Simulation summary

With r2SCAN, we obtain for the (100) surface of ZnPt(CN)4 [P42/mcm] (ending in half a plane of Zn over 2 N) an E_surf of 0.33 J/m². With r2SCAN+rVV10, we obtain for the C₂₄H₁₈CuN₂O₈ (100) surface [P-1, no. 2] (outermost layer H (out of C₂H₂), subsurface O, C, 2 H (out of CH₂), a half-occupied layer of C, C (out of CH₂), O, C₂H (out of C₂H₂) and C₂O) an E_surf of 0.12 J/m². Calculations on the As1 Pd5 Y1 (100) surface [P4/mmm, no. 123] (outermost layer a half-occupied layer of YPd₂, subsurface Pd₃As) with r2SCAN yield an E_surf of 1.49 J/m². Calculations on the Bi1 K2 Sn1 (110) surface [Pbcm, no. 57] (outermost layer K, subsurface K and K) with r2SCAN+rVV10 yield an E_surf of 0.35 J/m².